{"formula": "the reaction Ru(tmm)(CO)3* → Ru(CO)3* + tmm* on Ru(0001)", "case": "tmm: trimethylenemethane", "xc": "harmonic transition-state theory on optB88-vdW//rev-vdW-DF2", "remark": "the same calculation in rev-vdW-DF2 missed its lab check on barriers; DFT didn't follow the whole path", "log10(kf/s⁻¹) at 200 °C": 7.6, "log10(kf/s⁻¹) at 300 °C": 8.4, "log10(kf/s⁻¹) at 400 °C": 9.0, "log₁₀(k_−1/s⁻¹), reverse step, per site with θ = 1 for each reacting adsorbate, T = 300 °C": -1.2, "log10 of the reaction probability per incident gas molecule at 300 °C": 0.0}
{"formula": "reaction of adsorbed MoOCl4 with adsorbed Si(CH3)3 to form adsorbed MoOCl3 and SiCl(CH3)3 on Mo(110)", "xc": "harmonic transition-state theory on r²SCAN+rVV10//rev-vdW-DF2", "remark": "the same calculation in rev-vdW-DF2 missed its lab check on barriers; the barrier may be far too high, as the path may not begin at the reactant's lowest pose; only an estimate, as no saddle converged", "log₁₀(k1/s⁻¹), forward step, per site with θ = 1 for each adsorbed reactant, T = 200 °C": -13.3, "log₁₀(k1/s⁻¹), forward step, per site with θ = 1 for each adsorbed reactant, T = 300 °C": -8.5, "log₁₀(k1/s⁻¹), forward step, per site with θ = 1 for each adsorbed reactant, T = 400 °C": -5.1, "log₁₀(k_−1/s⁻¹), reverse step, per site with θ = 1 for each reacting adsorbate, T = 300 °C": -3.3}